Formula; Space group; Case; Theory; Remark; Principal ¹¹⁹Sn hyperfine value (smallest in size) [MHz]; Principal ¹¹⁹Sn hyperfine value (middle in size) [MHz]; Principal ¹¹⁹Sn hyperfine value (largest in size) [MHz]
C; Fd-3m; Al on C's site next to Sn on C's site, charge 0, spin 1/2, about Cs symmetry, nucleus: Sn with 6 C at 1.95 to 2.42 Å and 1 Al at 2.32 Å, part of the defect, 2.13 Å from the atom with the most spin; HSE06; the isotropic part lacks core polarization; -304; -312; -402
tetragonal rutile tin(IV) oxide; -; defect pair of aluminum incorporated on the tin sublattice and aluminum incorporated on the tin sublattice, charge -1, spin 1/2, about Cs symmetry, nucleus: Sn with 6 O at 2.05 to 2.11 Å, 3.55 Å from the atom with the most spin; HSE06; the isotropic part lacks core polarization; 11.7; 13.2; 13.5